Calculated properties

## NbC (space group Fm-3m), Cl bound to the C vacancy
PBEsol on rescaled r2SCAN geometries results
remark: not checked against measurements; the small cell strains the interstitial, raising its energy
base-10 logarithm of the number of vacancies per host atom needed to bind half of the chlorine atoms at 100 °C: -62.4
base-10 logarithm of the number of vacancies per host atom needed to bind half of the chlorine atoms at 400 °C: -34.1
base-10 logarithm of the number of vacancies per host atom needed to bind half of the chlorine atoms at 800 °C: -20.9

## HfN (space group Fm-3m), Cl bound to the Hf vacancy
RPBE on rescaled r2SCAN geometries results
remark: not checked against measurements; the small cell strains the interstitial, raising its energy
base-10 logarithm of the number of vacancies per host atom needed to bind half of the chlorine atoms at 100 °C: -48.6
base-10 logarithm of the number of vacancies per host atom needed to bind half of the chlorine atoms at 400 °C: -27.2
base-10 logarithm of the number of vacancies per host atom needed to bind half of the chlorine atoms at 800 °C: -17.2

## TaB$_{2}$ (space group P6/mmm), Cl bound to the B vacancy
r2SCAN+rVV10 on rescaled r2SCAN geometries results
remark: not checked against measurements; the real crystal is probably full of vacancies, unlike this ideal one; the small cell strains the interstitial, raising its energy
base-10 logarithm of the number of vacancies per host atom needed to bind half of the chlorine atoms at 100 °C: -34.3
base-10 logarithm of the number of vacancies per host atom needed to bind half of the chlorine atoms at 400 °C: -19.4
base-10 logarithm of the number of vacancies per host atom needed to bind half of the chlorine atoms at 800 °C: -12.6

## Mo$_{3}$Si (space group Pm-3n), Cl bound to the Si vacancy
r2SCAN meta-GGA results
remark: not checked against measurements
base-10 logarithm of the number of vacancies per host atom needed to bind half of the chlorine atoms at 100 °C: -85.9
base-10 logarithm of the number of vacancies per host atom needed to bind half of the chlorine atoms at 400 °C: -48.3
base-10 logarithm of the number of vacancies per host atom needed to bind half of the chlorine atoms at 800 °C: -30.8

## RhSi (space group Pnma), Cl bound to the Si vacancy
r2SCAN meta-GGA results
remark: not checked against measurements
base-10 logarithm of the number of vacancies per host atom needed to bind half of the chlorine atoms at 100 °C: -69.2
base-10 logarithm of the number of vacancies per host atom needed to bind half of the chlorine atoms at 400 °C: -38.5
base-10 logarithm of the number of vacancies per host atom needed to bind half of the chlorine atoms at 800 °C: -24.2

## Mo$_{2}$C (space group Pbcn), Cl bound to the C vacancy
r2SCAN+rVV10 on rescaled r2SCAN geometries results
remark: not checked against measurements; the lowest interstitial has a host atom off its site, which may take a high barrier to reach; in the undisturbed crystal it would dissolve less, bind to vacancies more strongly and perhaps move faster
base-10 logarithm of the number of vacancies per host atom needed to bind half of the chlorine atoms at 100 °C: -19.8
base-10 logarithm of the number of vacancies per host atom needed to bind half of the chlorine atoms at 400 °C: -11.1
base-10 logarithm of the number of vacancies per host atom needed to bind half of the chlorine atoms at 800 °C: -7.0